compound, space group, system, theory, remark, surface energy γ [J/m2]
Ti5MoMn6, Immm, "(001) facet, 18.7 Å thick film", PET-OMat-S (machine-learned potential), -, 2.24
Li3SbNi2O6, C2/m, "(010) facet, 8.9 Å thick film", LDA+U, doubtful: it includes the strain energy of another functional's geometry, 1.64
Y4CoAg, C2/c, "(100) facet, 8.1 Å thick film", vdW-DF-C09, doubtful: it includes the strain energy of another functional's geometry, 1.42
CoAg, P-3m1, "(10-10) facet, 9.3 Å thick film", EAM (force field), -, 1.00
Y2IrNiAl, Imm2, "(100) surface, 4.1 Å film", PBEsol, -, 1.46
BaSn2Te3, C2/c, "(100) facet, 14.0 Å thick film", TM, doubtful: it includes the strain energy of another functional's geometry, 0.28
YNiIn, P-62m, "(10-10) surface, 12.7 Å film", WC, doubtful: it includes the strain energy of another functional's geometry, 1.66
SnTe2, Pa-3, "(110) facet, 5.3 Å thick film", vdW-DF3-opt2, doubtful: it includes the strain energy of another functional's geometry, 0.27
Mn2PtPd, Pmmm, "(110) surface, 4.4 Å film", PET-OMat-S (machine-learned potential), not the ground state, 1.26
Hg3S2Se, Cc, "(010) surface, 12.7 Å film", Stillinger-Weber (force field), -, 0.60
Pd5Au, Cmmm, "(010) facet, 11.7 Å thick film", WC, doubtful: it includes the strain energy of another functional's geometry, 2.02
Mg4Au3Cu, R-3m, "(11-20) facet, 11.4 Å thick film", r2SCAN, -, 0.95
AgCu2GaS4, Pmn2_1, "(010) facet, 12.7 Å thick film", r2SCAN+SOC, doubtful: it includes the strain energy of another functional's geometry, 0.53
BeH2, I-42d, "(110) surface, 5.6 Å film", LDA, doubtful: it includes the strain energy of another functional's geometry, 1.08
CeNi2Si2, I4/mmm, "(100) facet, 6.0 Å thick film", PBEsol+SOC, -, 1.89
MnPt4Ni5, P4/m, "(110) surface, 8.4 Å film", r2SCAN, -, 2.46
La4YCu5, P4/mmm, "(110) facet, 7.5 Å thick film", r2SCAN, "doubtful: the cells may differ in a second way, such as a distortion that only some of them made, so their differences needn't come from the stated change", 0.92
Cu2AlTeSe2, Cmc21, "(100) surface, 11.8 Å film", MACE-MPA-0 (machine-learned potential), -, 0.18
Au2Zn2Al, Cmc2_1, "(110) facet, 12.5 Å thick film", HSE06, doubtful: it includes the strain energy of another functional's geometry, 1.04
Rh8Ni, I4/mmm, "(110) surface, 11.3 Å film", MACE-MPA-0 (machine-learned potential), -, 2.30
NiCu2Si, I-4m2, "(100) facet, 9.0 Å thick film", HSE06, doubtful: it includes the strain energy of another functional's geometry, 1.47
PdAu2Sn4, C2/m, "(010) facet, 4.2 Å thick film", r2SCAN, -, 0.68
Zn2Al7, P-31m, "(10-10) facet, 12.7 Å thick film", r2SCAN, -, 1.00
Mn2GaGe, I4mm, "(110) facet, 5.7 Å thick film", HSE06, doubtful: it includes the strain energy of another functional's geometry, 0.92